DFT results

[HSE06] wurtzite AlN [P63mc], Ca on Al's site next to a vacancy of N, charge +1, spin 1/2, about Cs symmetry, nucleus: Al with 3 N at 1.82 to 1.84 Å, 3.75 Å from the atom with the most spin (remark: the isotropic part lacks core polarization): aluminum-27 A-tensor principal value closest to zero = -2.45 MHz, ²⁷Al principal hyperfine constant Aii (middle in magnitude) = -9.24 MHz, largest-magnitude principal value of the ²⁷Al hyperfine tensor = -9.28 MHz
[HSE06] α-Al2O3, (H_i–Ca_Al) defect complex, charge -1, spin 1/2, about C1 symmetry, nucleus: Al with 6 O at 1.84 to 1.98 Å and 1 H at 1.91 Å, 1.91 Å from the atom with the most spin (remark: this charge is never the stable one; the isotropic part lacks core polarization): aluminum-27 A-tensor principal value closest to zero = -22.5 MHz, ²⁷Al principal hyperfine constant Aii (middle in magnitude) = -32.2 MHz, largest-magnitude principal value of the ²⁷Al hyperfine tensor = -32.3 MHz